DFT results

dinickel germanide (Ni2Ge) (P6_3/mmc, hexagonal); r2SCAN (remark: the lattice has imaginary phonons at 295 K in one or more functionals); cell length a 3.978 Å; cell length c 5.036 Å [lab value: a = 3.96 Å (NiAs type)]
amorphous Si3N4 with 4.3 NH2 and 4.3 NH per nm², reaction [C3H6Cl2Si]H* + RuO4 → [C3H6Cl2Si]ORuO2(OH)* at a full inhibitor layer of trichloro(propyl)silane (bound by Si(nPr)Cl3 + H* → SiC3H7Cl2* + HCl; 2.6 per nm²), 1.16 nm² cell, gas at 10 Pa; transition-state theory on r²SCAN+rVV10 (remark: not checked against measurements; its edge-sharing tetrahedra may be unusually reactive; one patch of a glass that a learned potential made; the slab has a lower form; with estimated vibrations); Arrhenius activation energy of the surface reaction starting from the adsorbed state at 250 °C 1.04 eV; log10 of the frequency factor for reaction of the adsorbed molecule in s⁻¹ at 250 °C 12.2; log10 of the forward rate constant from the adsorbed state (s⁻¹) at 250 °C 2.2; lg(k_rev/s⁻¹), T = 250 °C -2.3; log10 of the reaction probability per impingement at T = 250 °C -10.0
amorphous indium gallium zinc oxide with an atomic ratio of In:Ga:Zn = 2:1:2, O atom (neighbours In at 2.08 Å (which has 5 O), Ga at 2.11 Å (5 O), In at 2.18 Å (5 O), In at 2.25 Å (6 O)), defect-free, quenched sample 3; LAK ΔSCF on r²SCAN geometries (remark: not checked against measurements; a learned potential made the glass); O 1s core-level shift (CLS) from the mean O binding energy in the pristine film -0.15 eV
GaN:Y (8.33 cat%), layered hexagonal structure with the layers fixed flat, clamped to the wurtzite phase's (0001) plane at -3% biaxial strain, one quasi-random Ga44Y4N48 cell; r2SCAN (remark: the same calculation in HSE06 missed its lab check); computed bandgap energy (counting any defect levels) 1.91 eV
bare W(110) slab, reaction Ta(NMe2)5 → Ta(NMe2)4* + NMe2* (Ta(NMe2)5 = pentakis(dimethylamido)tantalum) at a full inhibitor layer of acetic acid (bound by AcOH → C2H3O2* + ½ H2; 7.4 per nm²), less one molecule per cell,, 1.48 nm² cell, gas at 10 Pa; transition-state theory on r²SCAN+rVV10 (remark: not checked against measurements; from a constrained structure, not a true saddle; the inhibitors move aside, over an unknown barrier; with estimated vibrations); Arrhenius activation energy of the surface reaction starting from the adsorbed state at 250 °C 6.71 eV; log10 of the frequency factor for reaction of the adsorbed molecule in s⁻¹ at 250 °C 9.6; log10 of the forward rate constant from the adsorbed state (s⁻¹) at 250 °C -55.1; log10 of the reaction probability per impingement at T = 250 °C -70.0
amorphous indium gallium zinc oxide with an atomic ratio of In:Ga:Zn = 2:2:1, In atom (neighbours O at 2.10, 2.11, 2.13, 2.14 and 2.28 Å; nearest metal Zn at 3.10 Å; 3.76 Å from the defect) at interstitial H (charge +1; as a hydroxyl; nearest metals Ga at 2.3 Å, Ga at 2.5 Å, Ga at 2.6 Å, In at 2.7 Å and In at 3.5 Å); LAK ΔSCF on r²SCAN geometries (remark: not checked against measurements; a learned potential made the glass; includes a lasting rearrangement of the glass; without the cell's charged background, about 0.2 eV higher per unit of positive charge); In 3d core-level shift (CLS) from the mean In binding energy in the pristine film 0.09 eV
the gas-phase dissociative electron attachment e⁻ + FeCpCl(CO) → FeCp(CO) + Cl⁻; PBE0-D3(BJ)//ωB97X-D3(BJ) (remark: not checked against measurements; a ground state's spin is unsure); thermodynamic threshold (T = 0 K) -0.26 eV
atomic O adsorbed on 4H-SiC(0001), with one H on each top Si atom, coverage 1.02 per nm², reacted: OH (with H from the surface, on Si); r²SCAN+rVV10 (remark: not checked against measurements; other products may be lower); reactive adsorption energy from the gas (negative if exothermic) -6.29 eV
IrAl3 (P63/mmc); r²SCAN+rVV10//rev-vdW-DF2 (remark: not checked against measurements); Gibbs energy of formation, harmonic approximation, 200 °C -0.706 eV/atom; Gibbs energy of formation, harmonic approximation, 300 °C -0.703 eV/atom; Gibbs energy of formation, harmonic approximation, 400 °C -0.700 eV/atom
zinc oxide (ZnO), Cu-vacancy pair (Cu(Zn)–V(O)), in its lowest form at each charge; HSEsol (remark: not checked against measurements); relaxation volume ΔV_rel of the +1 charge state, Fermi energy at the valence band edge 10.6 Å^3; relaxation volume of the defect with charge +1, electron chemical potential at the CBM 13.0 Å^3; strain derivative of the defect formation energy, dE_f/dε, for biaxial tension in the (001) plane, q = +1, EF at the VBM -146 meV/%; minimum ∂E_form/∂ε over orientations, uniaxial tension along [100] with lateral relaxation, charge state +1, Fermi level at Ev -52 meV/%; strain coefficient of the formation energy (tension positive) for uniaxial loading along [100] with free lateral relaxation, most positive over orientations, charge +1, Fermi level at EV -34 meV/%
atomic H adsorbed on bare zinc-blende ZnS(110), coverage 0.82 per nm²; RPBE-D3//r²SCAN+rVV10 (remark: the same calculation in r2SCAN+rVV10 missed its lab check; a bond of the surface opens); E_ads (negative for stable adsorption) -0.80 eV; adsorption energy relative to ½ H2 1.49 eV
pair of neutral Al and Sn atoms in vacuum, lowest electronic state found, classical scattering by the repulsive part of the potential, by centre-of-mass energy; scalar-relativistic LDA (remark: not checked against measurements); MTCS at 100 eV 3.78 Å²; MTCS at 300 eV 2.30 Å²; MTCS at 1000 eV 1.17 Å²
CF3(ads) on clean Co(0001), coverage 1.19 per nm², intact; r²SCAN+rVV10 in VASP (remark: this method missed its lab check); E_ads (negative for stable adsorption) -1.92 eV
gaseous SnH2(iPr), name: dihydrido(isopropyl)tin; ωB97M-V//ωB97X-D3(BJ) (remark: not checked against measurements); IP_vert 7.64 eV; adiabatic ionisation energy 6.90 eV; vertical EA 1.19 eV; adiabatic EA 1.79 eV; anion VDE 2.19 eV
c-boron nitride, O interstitial, charge -2, no free-carrier scattering, 1e20 defects/cm³; r²SCAN + T-matrix and Boltzmann transport (remark: this method missed its lab check on dopants that give free carriers; the defect's scattering is probably a little low); mean inverse phonon lifetime at 3 THz from defect-induced force-constant changes alone 1.0 ns⁻¹; mean inverse phonon lifetime at 4 THz from defect-induced force-constant changes alone 3.4 ns⁻¹; mean inverse phonon lifetime at 6 THz from defect-induced force-constant changes alone 19 ns⁻¹; mean inverse phonon lifetime at 8 THz from defect-induced force-constant changes alone 67 ns⁻¹; mean inverse phonon lifetime at 12 THz from defect-induced force-constant changes alone 330 ns⁻¹; mean inverse phonon lifetime at 16 THz from defect-induced force-constant changes alone 260 ns⁻¹
dissociative electron ionisation of an isolated SbOF2 molecule into SbOF⁺, atomic fluorine and 2 outgoing electrons; r²SCAN-D4//ωB97X-D3(BJ) (remark: not checked against measurements); thermodynamic threshold (T = 0 K) 13.41 eV
gas-phase reaction Ru(tmm)(CO)2 + Si(OH)3(Si(OH)3) → Ru(Si(OH)3)2(tmm)(CO)2, second reactant: a molecular model of an oxygen vacancy, which is an Si-Si bond; surface modeled: silica; tmm: trimethylenemethane; ωB97X-D3(BJ); Hirshfeld partial charge on the Ru atom of the first reactant 0.34 e; silicon-silicon internuclear separation in the reacting bond of the second reactant 2.32 Å; MBO of the reacting Si–Si bond in reactant 2 0.88; net atomic charge of the reacting Si in reactant 2 by Hirshfeld partitioning 0.42 e
0.25 ML O(hcp)/Ru(0001)-(2×2), C atom (in C4H10Ga; bonded to 3 H and C; one of 2 alike) of reacted GaEt3 (split into C4H10Ga (on Ru) and C2H5 (on Ru)), coverage 0.99 per nm²; r²SCAN ΔSCF on r²SCAN+rVV10 geometries (remark: not checked against measurements; other products may be lower); ΔBE (C 1s, adsorbate-free surface WF added) vs. C bonded to 3 H and C in TEGa gas -1.01 eV; initial-state part of the C 1s shift (relative to C bonded to 3 H and C in gaseous GaEt3, after adding the adsorbate-free surface's work function) 1.63 eV; final-state (screening) part of the C 1s shift (relative to C bonded to 3 H and C in gaseous GaEt3, after adding the adsorbate-free surface's work function) -2.64 eV
the gas-phase dissociative electron attachment e⁻ + InHF2 → InF2⁻ + H; ωB97M-V//ωB97X-D3(BJ) (remark: not checked against measurements); thermodynamic threshold (T = 0 K) -0.23 eV
amorphous InGaZnO4 quenched at 3 K/ps, Zn atom (bonded to 4 O; 2.99 Å from the defect) at an O vacancy (charge +2; the missing O was bonded to 1 In, 1 Ga and 2 Zn; nearest metals Zn at 2.1 Å, Zn at 2.3 Å, In at 2.5 Å, Zn at 3.0 Å and Ga at 3.1 Å); LAK on r²SCAN geometries (remark: such values missed their lab check; a learned potential made the glass; includes a lasting rearrangement of the glass); ⁶⁷Zn C_Q -19.2 MHz
gas-phase reaction ReCl(CO)5 → ReCl(CO)4 + CO; a collision-limit estimate on ωB97M(2)//PBE0-D3(BJ) (remark: not checked against measurements); maximum possible log10 k∞ at 200 °C, k∞ in s⁻¹ 4.0; maximum possible log10 k∞ at 300 °C, k∞ in s⁻¹ 6.5; maximum possible log10 k∞ at 400 °C, k∞ in s⁻¹ 8.2
gallium nitride (GaN), Rh at the Ga position, in its lowest form at each charge; r2SCAN (remark: not checked against measurements); (1+/0) charge transition level above the VBM 1.10 eV; pressure derivative of the (+1/0) level position above the valence-band maximum 4 meV/GPa; linear pressure coefficient of E_CBM − ε(+1/0) 32 meV/GPa
gaseous GeCl2(OMe2)⁺, doublet, cation of: dichloro(dimethyl ether)germanium; ωB97X-D3(BJ); zero-point vibrational energy 2.330 eV
alpha-quartz silica (P3_221, trigonal), B-vacancy pair (B(Si)–V(O)), net spin 0 μB at charge +1 and 1 μB at charge 0, in a metastable form at charge +1; DD-r²SCAN + one-dimensional multiphonon theory with HSE06 coupling (remark: the carrier changes its orbital on the way; from an extrapolated curve; other routes probably dominate; such values missed their lab check badly, and real capture can be far faster); σn (direct multiphonon, 300 K, q = +1) 2.9e-16 cm²